First-principles data

Compound; Symmetry; Functional; Volume [Å³ per atom]
Se1 Sn1 Te2 Y4; P2/m, No. 10; r2SCAN+rVV10; 28.0
Al2 Sc1 Zr1; Cmmm, No. 65; DFT (r2SCAN); 19.3
C₈H₆CuN₈; C2/c, No. 15; r2SCAN+rVV10; 12.1
Ce1 Fr2 I6 Na1; Fm3̄m, No. 225; r2SCAN+U; 48.8
Cl2 Cs6 I2 S1; C2/m, No. 12; r2SCAN+rVV10; 52.8
C₂₄H₂₈LiN₈S₄Sm; I4̄, No. 82; r2SCAN+rVV10; 10.8
Al1 Hf2 Mn3; P6₃/mmc, No. 194; DFT (r2SCAN); 16.2
Ir3 La2 P4 Pt1; P4̄m2, No. 115; DFT (r2SCAN); 17.3